{"compound": "a-Al17Si8.7Hf7.6Zr2.9O63.8", "method": "r2SCAN meta-GGA", "remark": "a learned potential made the glass", "dielectric constant κ (static)": 9.80}
{"compound": "(SiO2)0.75(Al2O3)0.087(CaO)0.163 glass", "method": "r2SCAN meta-GGA", "remark": "a learned potential made the glass", "dielectric constant κ (static)": 5.75}
{"compound": "(SnO2)0.437(In2O3)0.149(ZnO)0.253(SiO2)0.161 glass", "method": "r2SCAN meta-GGA", "remark": "a learned potential made the glass", "dielectric constant κ (static)": 12.7}
{"compound": "Si48N52 glass (at.%, 2.834 g/cc)", "method": "r2SCAN meta-GGA", "remark": "a learned potential made the glass", "dielectric constant κ (static)": 9.04}
{"compound": "Si37C18N23H22 glass (at.%, 2.728 g/cc)", "method": "r2SCAN meta-GGA", "remark": "a learned potential made the glass", "dielectric constant κ (static)": 8.65}
{"compound": "Si0.54Ca0.2Zr0.16B0.1O1.105N0.43 glass", "method": "r2SCAN meta-GGA", "remark": "a learned potential made the glass", "dielectric constant κ (static)": 9.18}
{"compound": "Si0.63Ba0.27Zr0.1O1.216N0.343 glass", "method": "r2SCAN meta-GGA", "remark": "a learned potential made the glass", "dielectric constant κ (static)": 9.72}
{"compound": "Hf0.87Al0.13O1.267N0.445 glass", "method": "r2SCAN meta-GGA", "remark": "a learned potential made the glass", "dielectric constant κ (static)": 22.2}
{"compound": "amorphous In69Si16W9Mg6 oxide", "method": "r2SCAN meta-GGA", "remark": "a learned potential made the glass", "dielectric constant κ (static)": 14.0}
{"compound": "(Nb2O5)0.237(Ga2O3)0.045(TeO2)0.718 glass", "method": "r2SCAN meta-GGA", "remark": "a learned potential made the glass", "dielectric constant κ (static)": 23.7}
{"compound": "La0.68Hf0.32O1.146N0.342 glass", "method": "r2SCAN meta-GGA", "remark": "a learned potential made the glass", "dielectric constant κ (static)": 25.4}
{"compound": "(Ta2O5)0.89(Y2O3)0.11 glass", "method": "r2SCAN meta-GGA", "remark": "a learned potential made the glass", "dielectric constant κ (static)": 18.9}
{"compound": "La0.54Zr0.39Si0.07O0.777N0.636 glass", "method": "r2SCAN meta-GGA", "remark": "a learned potential made the glass", "dielectric constant κ (static)": 26.0}
{"compound": "a-Zn18.1Ge11.4Sn9.8O60.6", "method": "r2SCAN meta-GGA", "remark": "a learned potential made the glass", "dielectric constant κ (static)": 12.8}
{"compound": "Hf0.72Al0.28O0.744N0.744 glass", "method": "r2SCAN meta-GGA", "remark": "a learned potential made the glass", "dielectric constant κ (static)": 21.9}
{"compound": "amorphous Ga60Al22Sn18 oxide", "method": "r2SCAN meta-GGA", "remark": "a learned potential made the glass", "dielectric constant κ (static)": 11.3}
{"compound": "amorphous Hf55Lu34Al11 oxide", "method": "r2SCAN meta-GGA", "remark": "a learned potential made the glass", "dielectric constant κ (static)": 15.7}
{"compound": "(SiO2)0.773(Al2O3)0.141(B2O3)0.086 glass", "method": "r2SCAN meta-GGA", "remark": "a learned potential made the glass", "dielectric constant κ (static)": 4.35}
{"compound": "(HfO2)0.655(Sc2O3)0.212(SrO)0.133 glass", "method": "r2SCAN meta-GGA", "remark": "a learned potential made the glass", "dielectric constant κ (static)": 19.2}
{"compound": "(Ta2O5)0.504(GeO2)0.496 glass", "method": "r2SCAN meta-GGA", "remark": "a learned potential made the glass", "dielectric constant κ (static)": 12.7}
{"compound": "Ge9Sb17Se74 glass", "method": "r2SCAN meta-GGA", "remark": "a learned potential made the glass", "dielectric constant κ (static)": 15.2}
{"compound": "amorphous Zr55La28Hf17 oxide", "method": "r2SCAN meta-GGA", "remark": "a learned potential made the glass", "dielectric constant κ (static)": 22.6}
{"compound": "(Al2O3)0.379(HfO2)0.359(TiO2)0.262 glass", "method": "r2SCAN meta-GGA", "remark": "a learned potential made the glass", "dielectric constant κ (static)": 16.0}
{"compound": "Y0.92Sr0.08O0.612N0.565 glass", "method": "r2SCAN meta-GGA", "remark": "a learned potential made the glass", "dielectric constant κ (static)": 20.2}
{"compound": "(B2O3)0.518(Na2O)0.268(BaO)0.214 glass", "method": "r2SCAN meta-GGA", "remark": "a learned potential made the glass", "dielectric constant κ (static)": 6.82}
{"compound": "amorphous Ge27In7Se36Te30", "method": "r2SCAN meta-GGA", "remark": "a learned potential made the glass", "dielectric constant κ (static)": 18.6}
{"compound": "amorphous Zn62Sn33W5 oxide", "method": "r2SCAN meta-GGA", "remark": "a learned potential made the glass", "dielectric constant κ (static)": 14.9}
{"compound": "Si45C18N21H16 glass (at.%, 2.093 g/cc)", "method": "r2SCAN meta-GGA", "remark": "a learned potential made the glass", "dielectric constant κ (static)": 7.78}
{"compound": "(La2O3)0.417(ZrO2)0.485(Ta2O5)0.098 glass", "method": "r2SCAN meta-GGA", "remark": "a learned potential made the glass", "dielectric constant κ (static)": 23.4}
{"compound": "Ge34P11Te35Se20 glass", "method": "r2SCAN meta-GGA", "remark": "a learned potential made the glass", "dielectric constant κ (static)": 19.4}
{"compound": "amorphous Zn40In36Al24 oxide", "method": "r2SCAN meta-GGA", "remark": "a learned potential made the glass", "dielectric constant κ (static)": 13.0}
{"compound": "(ZnO)0.556(HfO2)0.333(Ga2O3)0.111 glass", "method": "r2SCAN meta-GGA", "remark": "a learned potential made the glass", "dielectric constant κ (static)": 14.3}